Simulation summary

[r2SCAN] zinc-blende GaP (F-43m), O on P's site next to a vacancy of Ga, charge -2 (remark: such values missed their lab check, which had only other elements; one k-point can split like atoms by about 0.3 eV): ΔEB(Ga 2p) relative to the perfect crystal (initial state, mean of 3 atoms 2.6 Å from the defect centre) = 0.13 eV, defect-induced change in the 2p binding energy of one phosphorus atom 2.9 Å from the center of the defect (initial-state model, relative to the perfect crystal) = -1.41 eV, ΔEB(P 2p) relative to the perfect crystal (initial state, mean of 2 atoms 3.0 Å from the defect centre) = -1.42 eV, ΔEB(Ga 2p) relative to the perfect crystal (initial state, mean of 6 atoms 4.0 Å from the defect centre) = -0.77 eV, ΔEB(P 2p) relative to the perfect crystal (initial state, mean of 3 atoms 4.6 Å from the defect centre) = -0.39 eV
[r2SCAN] GaN, Zn(Ga)–Si(Ga) pair, defect charge of 0 (remark: such values missed their lab check, which had only other elements): ΔEB(Ga 2p) relative to the perfect crystal (initial state, mean of 4 atoms 2.7 Å from the defect centre) = 0.05 eV, defect-induced change in the 2p binding energy of one gallium atom 3.6 Å from the center of the defect (initial-state model, relative to the perfect crystal) = -0.18 eV, ΔEB(Ga 2p) relative to the perfect crystal (initial state, mean of 3 atoms 4.2 Å from the defect centre) = 0.23 eV